Simulation summary

compound; symmetry; case; theory; result
Zr2TiZn3 intermetallic; P4/mmm; (101) surface, 9.2 Å thick film; DFT-HSE06; WF 3.76 eV
HfCrFeAl intermetallic; F-43m; iron-site zinc, on 1 of 8 sublattice sites; SevenNet-0+D3(BJ) (machine-learned potential); substitutional energy 0.58 eV
LiRaFeF6 (lithium radium iron fluoride); P312; -; HISS; theoretical electronic band gap 6.51 eV
Cd3ZnS2Te2; P3m1; (11-20) surface, 4.3 Å thick film; DFT-HSE06; theoretical electronic band gap 3.27 eV